Computed values

a-InGaZnO4 model prepared by cooling at 3 K/ps, O atom (bonded to 2 Ga and 1 Zn; 3.94 Å from the defect) at an O vacancy holding two H (charge 0; as two H on metals; the missing O was bonded to 2 In and 1 Zn; nearest metals In at 2.0 Å, In at 2.1 Å, Zn at 2.2 Å, Ga at 2.9 Å and Zn at 3.3 Å) by r²SCAN (remark: not checked against measurements; a learned potential made the glass; with the core hole its sign may differ) -> initial-state O 1s core-level shift (CLS) from the mean O binding energy in the defect-free film -0.30 eV, ΔEB(O 1s, initial state) with respect to the same site in the defect-free cell 0.04 eV